At the optB86b-vdW on r2SCAN geometries level, Mn migration by the vacancy mechanism in TaN in P-62m (on Ta's site, paired with a vacancy of Ta) (remark: not checked against measurements; activation energies built on it missed their lab check) shows an activation energy for migration within the (001) plane of 4.15 eV, an upper bound on the 3D migration barrier of 4.56 eV and a highest saddle-point energy for solute jumps, relative to the most stable solute–vacancy pair of 1.34 eV.
According to DFT-r2SCAN, diffusion of the pair of substitutional Mo and a vacancy on Ni sites along the Σ5 (310)[001] symmetric tilt grain boundary in CsCl-type NiAl (remark: not checked against measurements; a path might leave an antisite behind; may depend on the cell's width; a lower path may exist) has a migration barrier Em, [1-30] direction of 4.22 eV, a migration barrier along the easiest direction, referenced to bulk of -0.42 eV and a migration barrier in the easiest direction minus the bulk's, plus the segregation energy of -1.56 eV.
According to optB86b-vdW on r2SCAN geometries, vacancy-assisted Cd migration in trimolybdenum silicide (Mo3Si) in #223 (on Mo's site, paired with a vacancy of Mo) (remark: not checked against measurements; an upper bound; activation energies built on it missed their lab check) has an activation energy for migration in the [010] direction of 3.43 eV, an upper bound on the 3D migration barrier of 3.74 eV and a highest saddle-point energy for solute jumps, relative to the most stable solute–vacancy pair of 1.98 eV.
According to DFT-PBEsol, diffusion of the pair of substitutional P and a vacancy on Si sites along the coincidence interface of C54 TiSi2(001) with Si-terminated 3C-SiC(111) (matched at 3:7 surface cells, rotated by 10.7°, SiC strained by 1.6% and 1%, with a the shortest axis and c the longest) (remark: the same calculation in r2SCAN missed its lab check; an idealized interface) has a migration barrier Em, [110] direction of 1.75 eV, an Em (in-plane, ⊥ [110]) of 1.75 eV, a migration barrier along the easiest direction, referenced to bulk of 1.08 eV and a migration barrier in the easiest direction minus the bulk's, plus the segregation energy of -0.85 eV.
According to DFT-r2SCAN, W hopping between interstitial positions in hafnium carbide (HfC) in #225 (remark: not checked against measurements) has a 3D migration barrier of 1.30 eV and a solution energy at the highest saddle point, relative to bulk W of 11.29 eV.
At the DFT-PBEsol level, diffusion of the Ru self-interstitial along the coincidence interface of RuAl(110) with N-terminated TiN(111) (matched at 13:21 surface cells, rotated by 11.3°, TiN strained by 1.7% and -1.2%) (remark: the same calculation in r2SCAN missed its lab check; an idealized interface; metastable, as the host can rebuild around the defect) shows a migration barrier Em, [001] direction of 1.34 eV, a migration barrier Em, [1-10] direction of 1.34 eV, a migration barrier along the easiest direction, referenced to bulk of 1.27 eV and a migration barrier in the easiest direction minus the bulk's, plus the segregation energy of -0.59 eV.
At the DFT-PBEsol level, diffusion of the Al self-interstitial in bulk corundum Al2O3 (charge +3) (remark: the same calculation in r2SCAN missed its lab check; no finite-size charge correction) shows a migration energy barrier of 1.35 eV.
At the DFT-PBEsol level, V_In-mediated Ca_In diffusion in zinc-blende indium phosphide in #216 (path: the lowest for long-range travel, charge -4) (remark: the pair may not be bound) shows an Em of 1.56 eV.
According to DFT-r2SCAN, Cu hopping between interstitial positions in palladium silicide (Pd2Si) in #189 (remark: not checked against measurements; the whole cell distorts, so it may depend on the cell's size; a lower path may be missing) has an activation energy for migration within the (001) plane of 1.87 eV, a 3D migration barrier of 2.99 eV and a solution energy at the highest saddle point, relative to bulk Cu of 2.17 eV.
According to optB86b-vdW on r2SCAN geometries, Ga hopping between interstitial positions in Nb4N3 in #139 (remark: not checked against measurements) has an activation energy for migration within the (001) plane of 3.67 eV, an upper bound on the 3D migration barrier of 4.80 eV and a solution energy at the highest saddle point, relative to bulk Ga of 7.25 eV.
According to DFT-r2SCAN, In hopping between interstitial positions in zinc-blende gallium phosphide (path: the lowest for long-range travel, charge +1) (remark: not checked against measurements) has an Em of 1.20 eV.
At the DFT-r2SCAN level, V_Ag-mediated Zn_Ag diffusion in fcc silver (path: the lowest for long-range travel) shows an Em of 0.49 eV.